{"formula": "CHOH adsorbed on Ru(0001) precovered with 1.3 dmbd per nm²", "case": "1.59 nm² cell, dmbd: 2,3-dimethylbutadiene", "xc": "RPBE//rev-vdW-DF2", "remark": "the same calculation in rev-vdW-DF2 missed its lab check on clean surfaces; an adsorbed state may be short-lived; the clean surface's cell may differ in width", "ΔE_ads relative to the clean surface (positive = weaker adsorption) [eV]": 0.11}
{"formula": "wurtzite AlN", "sg": "P63mc", "case": "Au on Al's site, charge -2, atom: Al with 4 N at 1.81 to 1.91 Å, 3.1 Å from the defect", "xc": "r2SCAN ΔSCF", "remark": "such values missed their lab check, which had only other elements", "Al 2p XPS chemical shift relative to the defect-free host [eV]": -1.18, "initial-state term of ΔEB(Al 2p) (defective minus perfect crystal) [eV]": -1.15, "final-state contribution to the Al 2p core-level shift relative to the perfect crystal [eV]": -0.03}
{"formula": "wurtzite GaN", "case": "Fe-for-Ga substitution paired with a Li interstitial defect (Fe_Ga–Li_i), charge +1, spin 5/2, about Cs symmetry, nucleus: N with 3 Ga at 1.94 to 1.95 Å and 1 Fe at 1.96 Å, 1.96 Å from the atom with the most spin, mean of 2 alike", "xc": "PBEsol on HSE06 geometries", "¹⁴N isotropic hyperfine coupling constant [MHz]": 4.15, "axial part b of the ¹⁴N hyperfine interaction (A∥ = a_iso + 2b) [MHz]": 0.99, "quadrupolar coupling constant CQ for nitrogen-14 [MHz]": -0.69, "site spin magnetisation (Voronoi-cell integration) [electrons]": 0.206}
{"formula": "gas-phase protolysis Cu(P(CH3)3)Cp + HCl → Cu(P(CH3)3)Cl + CpH", "xc": "ωB97X-D3(BJ)", "reacting Cu-C bond length in reactant 1 [Å]": 2.22, "Mayer bond order in reactant 1 of the Cu–C bond involved in the reaction": 1.34, "q(Cu) (Hirshfeld, reactant 1) [e]": 0.28, "separation between the H and Cl atoms of the second reactant's reacting bond [Å]": 1.28, "Mayer bond order (MBO) of the reactive H–Cl bond in the second reactant": 0.99}